Within SevenNet-0 (machine-learned potential), Al₂AgCu₄ (space group #160) is found to have a modulus of rigidity (Hill average) of 28.52 GPa, an E_VRH of 78.75 GPa, a c11 of 148.4 GPa, a c12 of 95.49 GPa, a c13 of 77.62 GPa and a c33 of 191.1 GPa.
Within PET-OMat-S (machine-learned potential), Ti₂CoAl₅ (space group #123) is found to have a modulus of rigidity (Hill average) of 71.49 GPa, an E_VRH of 178.1 GPa, a c11 of 210.1 GPa, a c12 of 61.11 GPa, a c13 of 79.06 GPa and a c33 of 191.4 GPa.
Hg2Zn4S3Se3 (space group P3m1) was studied in MACE-MPA-0+D3(BJ) (machine-learned potential), where its modulus of rigidity (Hill average) equals 20.73 GPa, its E_VRH equals 56.07 GPa, its c11 equals 90.95 GPa, its c12 equals 51.51 GPa, its c13 equals 41.57 GPa and its c33 equals 120.0 GPa.
Within GGA-PBEsol, Fe₂Al₃Ga (space group #5) is found to have a modulus of rigidity (Hill average) of 88.63 GPa, an E_VRH of 224.1 GPa, a ν_VRH of 0.264, a speed of sound (longitudinal, polycrystalline) of 6.956 km/s and a transverse wave speed cT in a polycrystalline solid of 3.939 km/s.
Within PET-OMat-S (machine-learned potential), Co₃AuNi₄ (space group #8) is found to have a modulus of rigidity (Hill average) of 78.76 GPa, an E_VRH of 206.4 GPa, a ν_VRH of 0.310, a speed of sound (longitudinal, polycrystalline) of 5.176 km/s, a transverse wave speed cT in a polycrystalline solid of 2.715 km/s and a Debye temperature (elastic) of 396.9 K.
Within MACE-MPA-0 (machine-learned potential), Mn₄PAs₃ (space group #6) is found to have a modulus of rigidity (Hill average) of 86.63 GPa, an E_VRH of 199.6 GPa, a ν_VRH of 0.152, a speed of sound (longitudinal, polycrystalline) of 5.412 km/s, a transverse wave speed cT in a polycrystalline solid of 3.466 km/s and a Debye temperature (elastic) of 473.9 K.
Within PET-OMat-S (machine-learned potential), Ga2Al4N5As (space group P3m1) is found to have a modulus of rigidity (Hill average) of 60.43 GPa, an E_VRH of 158.8 GPa, a c11 of 240.0 GPa, a c12 of 65.58 GPa, a c13 of 120.8 GPa and a c33 of 187.3 GPa.
Within MACE-MPA-0 (machine-learned potential), Hf₂V₃Os (space group #166) is found to have a modulus of rigidity (Hill average) of 56.83 GPa, an E_VRH of 153.7 GPa, a c11 of 240.0 GPa, a c12 of 133.8 GPa, a c13 of 134.1 GPa and a c33 of 275.3 GPa.
TaVW6 (space group Cmmm) was studied in HSE, where its modulus of rigidity (Hill average) equals 133.4 GPa, its E_VRH equals 348.6 GPa, its ν_VRH equals 0.306, its speed of sound (longitudinal, polycrystalline) equals 5.204 km/s, its transverse wave speed cT in a polycrystalline solid equals 2.749 km/s and its Debye temperature (elastic) equals 365.5 K.
Ba₂ZrGeO₆ (space group #123) was studied in SevenNet-0 (machine-learned potential), where its modulus of rigidity (Hill average) equals 91.65 GPa, its E_VRH equals 229.1 GPa, its c11 equals 285.1 GPa, its c12 equals 78.16 GPa, its c13 equals 95.94 GPa and its c33 equals 262.8 GPa.
Ge2Si7C (space group Imm2) was studied in GGA-PBEsol, where its modulus of rigidity (Hill average) equals 60.15 GPa, its E_VRH equals 150.1 GPa, its ν_VRH equals 0.247, its Vickers hardness (empirical model) equals 9.083 GPa, its speed of sound (longitudinal, polycrystalline) equals 7.486 km/s and its transverse wave speed cT in a polycrystalline solid equals 4.338 km/s.
Ga3B3As4P2 (space group P3m1) was studied in PET-MAD-S 1.6 (machine-learned potential), where its modulus of rigidity (Hill average) equals 70.71 GPa, its E_VRH equals 170.6 GPa, its c11 equals 186.0 GPa, its c12 equals 48.55 GPa, its c13 equals 36.23 GPa and its c33 equals 264.2 GPa.
Ta₂NbWCo₈ (space group #115) was studied in SevenNet-0 (machine-learned potential), where its modulus of rigidity (Hill average) equals 55.58 GPa, its E_VRH equals 153.8 GPa, its c11 equals 300.0 GPa, its c12 equals 170.1 GPa, its c13 equals 192.4 GPa and its c33 equals 276.0 GPa.
Within SevenNet-0 (machine-learned potential), Ce₂N₂Cl₅ (space group #65) is found to have a modulus of rigidity (Hill average) of 8.74 GPa, an E_VRH of 23.11 GPa, a ν_VRH of 0.322, a speed of sound (longitudinal, polycrystalline) of 3.331 km/s, a transverse wave speed cT in a polycrystalline solid of 1.707 km/s and a Debye temperature (elastic) of 183.5 K.
Co5Al (space group P4/mmm) was studied in r²SCAN (remark: doubtful: the cell is unstable against strain in DFT), where its modulus of rigidity (Hill average) equals 103.1 GPa, its E_VRH equals 261.4 GPa, its c11 equals 263.6 GPa, its c12 equals 146.1 GPa, its c13 equals 151.2 GPa and its c33 equals 265.9 GPa.
Within MACE-MPA-0 (machine-learned potential), Sr₄Ru₂CoNiSi₄ (space group #1) is found to have a modulus of rigidity (Hill average) of 23.77 GPa, an E_VRH of 58.42 GPa, a highest phonon frequency at q = 0 for the cell used in the calculation of 337.7 1/cm, a total energy with respect to the I4̄2m-ordered phase of 2.135 meV per atom, a ν_VRH of 0.229 and a speed of sound (longitudinal, polycrystalline) of 3.863 km/s.